Q: What does HSE06 give for tetragonal BaPt2Sn2 (space group I4/mmm, No. 139)?
A: The formation energy per atom is -0.81 eV atom⁻¹.

Task: estimate the r2SCAN result for monoclinic W3Al2Si4 (space group C2, No. 5).
Answer: formation energy per atom -0.27 eV atom⁻¹

Task: estimate the PBEsol result for orthorhombic Ga2Al3N5 (space group Imm2, No. 44).
Answer: formation energy per atom -1.15 eV atom⁻¹

Task: estimate the SCAN+rVV10 result for rhombohedral In4P3As (space group R-3m, No. 166).
Answer: formation energy per atom -0.06 eV atom⁻¹

Q: What does PET-OMAD-S (machine-learned potential) give for monoclinic Sr2La2Ag2SeS5 (space group Cm, No. 8)?
A: The formation energy per atom is -1.57 eV atom⁻¹.

Q: What does HSE06 give for BaZnBiBr (space group R-3m)?
A: The formation energy per atom is -1.19 eV atom⁻¹.

Q: What does HSE06 give for HfZrCdAg (space group P4mm) (remark: doubtful: it includes the strain energy of another functional's geometry)?
A: The formation energy per atom is -0.12 eV atom⁻¹.

Q: What does MS-PBEl give for HfTiNbC3 (space group I4mm)?
A: The formation energy per atom is -0.82 eV atom⁻¹.

Q: What does MACE-MPA-0 (machine-learned potential) give for Ba2IrCu (space group Amm2)?
A: The formation energy per atom is -0.08 eV atom⁻¹.

Q: What does HSE06 give for rhombohedral PbZnSeTe (space group R3m, No. 160)?
A: The formation energy per atom is -0.50 eV atom⁻¹.

Q: What does PBEsol give for CdRuPdIn (space group F-43m)?
A: The formation energy per atom is -0.11 eV atom⁻¹.

Q: What does rev-vdW-DF2 give for tetragonal anhydrous magnesium sulfate (space group I-4, No. 82) (remark: doubtful: it includes the strain energy of another functional's geometry)?
A: The formation energy per atom is -2.05 eV atom⁻¹.
When MgSO4 (phase not stated) is measured, the formation enthalpy is -2.175 eV/atom.

Q: What does r2SCAN+D3(BJ) give for tetragonal Na2CdSnS4 (space group I-4, No. 82) (remark: doubtful: it includes the strain energy of another functional's geometry)?
A: The formation energy per atom is -1.01 eV atom⁻¹.

Task: estimate the PBEsol result for tetragonal KAuSe2 (space group P4/mbm, No. 127).
Answer: formation energy per atom -0.57 eV atom⁻¹

Task: estimate the HSE06 result for TaZrCN (space group Pmm2).
Answer: formation energy per atom -1.16 eV atom⁻¹

Q: What does r2SCAN give for tetragonal Tl2SnTe (space group I-42d, No. 122)?
A: The formation energy per atom is 0.00 eV atom⁻¹.

Q: What does LDA give for cubic BaSrScAsO6 (space group F-43m, No. 216)?
A: The formation energy per atom is -2.98 eV atom⁻¹.

Q: What does TM give for monoclinic InGa2AlP2As2 (space group Cm, No. 8)?
A: The formation energy per atom is -0.31 eV atom⁻¹.

Q: What does r2SCAN give for rhombohedral SnSi9 (space group R3m, No. 160)?
A: The formation energy per atom is 0.07 eV atom⁻¹.

Q: What does LDA give for ZrCoGe2 (space group P4/nmm)?
A: The formation energy per atom is -0.66 eV atom⁻¹.

Task: estimate the OFR2 result for monoclinic Hf4Ta2Nb2Si3Ge (space group C2, No. 5) (remark: doubtful: it includes the strain energy of another functional's geometry).
Answer: formation energy per atom -0.66 eV atom⁻¹

Q: What does PET-OMAD-S (machine-learned potential) give for triclinic BaSrZnCd3Al2Si2 (space group P1, No. 1)?
A: The formation energy per atom is -0.28 eV atom⁻¹.

Task: estimate the optPBE-vdW result for tetragonal HfV2CN2 (space group I4mm, No. 107).
Answer: formation energy per atom -1.15 eV atom⁻¹

Task: estimate the PET-OMat-S (machine-learned potential) result for triclinic K2Ca2I5Br (space group P1, No. 1).
Answer: formation energy per atom -1.75 eV atom⁻¹